First-principles data

Crystal & System & Theory & Remark & Result \\
\hline
amorphous GaZnO_x (Ga/Zn = 5/1) & Ga atom (bonded to 4 O; 3.84 Å from the defect) at interstitial H (charge -1; as H on metal; nearest metals Ga at 1.6 Å, Ga at 2.1 Å, Ga at 2.5 Å, Ga at 3.0 Å and Ga at 3.7 Å) & LAK on r2SCAN geometries & such values missed their lab check; a learned potential made the glass; usually not the lowest form at this charge; includes a lasting rearrangement of the glass & C_Q (e²qQ/h) of ⁷¹Ga 8.2 MHz \\
amorphous Ga-Zn oxide (Ga:Zn = 1:1) & Ga atom (neighbours O at 1.82, 1.85 and 1.86 Å; H at 1.65 Å; nearest metal Zn at 3.03 Å; 1.65 Å from the defect) at an O vacancy holding one H (charge +1; as H on metal; the missing O was bonded to 2 Ga and 1 Zn; nearest metals Zn at 1.9 Å, Ga at 2.0 Å, Ga at 3.1 Å, Zn at 3.3 Å and Zn at 3.5 Å) & LAK on r2SCAN geometries & such values missed their lab check; a learned potential made the glass & C_Q (e²qQ/h) of ⁷¹Ga -9.1 MHz; quadrupole asymmetry parameter η 0.34 \\
amorphous phase of In-Ga-Zn-O with 1:3:2 cation stoichiometry & Ga atom (bonded to 5 O at 1.86 to 2.00 Å), non-defective cell, melt-quench realization 6 & r2SCAN with semicore states & such values missed their lab check; a learned potential made the glass & C_Q (e²qQ/h) of ⁷¹Ga -13.7 MHz \\
amorphous phase of In-Ga-Zn-O with 1:4:1 cation stoichiometry & Ga atom (bonded to 4 O; 3.57 Å from the defect) at an O vacancy (charge +2; the missing O was bonded to 1 In, 2 Ga and 1 Zn; nearest metals Ga at 1.9 Å, Zn at 2.2 Å, In at 2.3 Å, Ga at 2.4 Å and Ga at 3.5 Å) & HSE06 on r2SCAN geometries & such values missed their lab check; a learned potential made the glass; includes a lasting rearrangement of the glass & C_Q (e²qQ/h) of ⁷¹Ga 14.8 MHz \\
amorphous Ga2O3 & Ga atom (bonded to 4 O; 3.34 Å from the defect) (the lower in coupling of 2 such) at an O vacancy (charge 0; the missing O was bonded to 3 Ga; nearest metals Ga at 1.4 Å, Ga at 1.5 Å, Ga at 2.3 Å, Ga at 3.3 Å and Ga at 3.3 Å) & LAK on r2SCAN geometries & such values missed their lab check; a learned potential made the glass & C_Q (e²qQ/h) of ⁷¹Ga -7.2 MHz \\
amorphous In-Ga oxide (In:Ga = 1:5) & Ga atom (bonded to 4 O; 3.77 Å from the defect) at an O vacancy (charge 0; the missing O was bonded to 3 Ga; nearest metals Ga at 1.4 Å, Ga at 1.6 Å, Ga at 2.8 Å, Ga at 3.2 Å and Ga at 3.4 Å) & HSE06 on r2SCAN geometries & such values missed their lab check; a learned potential made the glass & C_Q (e²qQ/h) of ⁷¹Ga 13.6 MHz \\
amorphous InGaO_x (In/Ga = 1/2) & Ga atom (bonded to 4 O; 3.84 Å from the defect) at an O vacancy holding one H (charge -1; as H on metal; the missing O was bonded to 1 In and 2 Ga; nearest metals Ga at 1.8 Å, In at 2.1 Å, Ga at 2.4 Å, In at 3.0 Å and Ga at 3.6 Å) & HSE06 on r2SCAN geometries & such values missed their lab check; a learned potential made the glass; it may ionize in a larger cell; metals trap two of the electrons, and in HSE06 such forms are almost never as stable as charge +1 & C_Q (e²qQ/h) of ⁷¹Ga -17.2 MHz \\
amorphous InGaO_x (In/Ga = 1/1) & Ga atom (bonded to 5 O at 1.84 to 2.18 Å), non-defective cell, melt-quench realization 8 & r2SCAN with semicore states & such values missed their lab check; a learned potential made the glass & C_Q (e²qQ/h) of ⁷¹Ga 17.2 MHz \\